First-principles data

1. Sr2TeI2 in P-3m1, trigonal: MVS electron effective mass 0.51 electron masses